Computed values

| crystal | space group | system | functional | result |
|---|---|---|---|---|
| ScPb2TaO6 | Amm2 | - | PBE | theoretical direct band gap 2.921 eV |
| Ti2TaW3 | P3m1 | (0001) in-plane biaxial strain of +1.6%, no out-of-plane cell relaxation | TPSS | density of states within about 0.2 eV of the Fermi energy 1.094 states/eV per atom |
| W3Mn3Pt2 | P-6m2 | (11-20)-plane biaxial strain: -1.5% | LAK | density of states within about 0.2 eV of the Fermi energy 0.781 states/eV per atom |
| LaIrGe | I41md | - | r2SCAN+SOC | volume 22.7 Å3/atom |